DFT results

According to r²SCAN+rVV10, a surface Mo atom (bonded to O and 10 Mo, and to N of the adsorbate; 1.1 Å below the adsorbate-free surface's top heavy atom; one of 2 alike) beside intact adsorbed Zr(NMe2)4 on O-covered Mo(110) (0.50 ML, threefold sites, 2×1) (at a coverage of 0.89/nm²) (remark: partly dissociated, with a bond stretched by over 18%) has a molybdenum–oxygen bond length of 2.08 angstrom, a minimum Mo–Mo bond length of 2.51 angstrom, a maximum Mo–Mo bond length of 3.25 angstrom and an interatomic distance of the Mo-N bond (substrate to adsorbate) of 2.34 angstrom.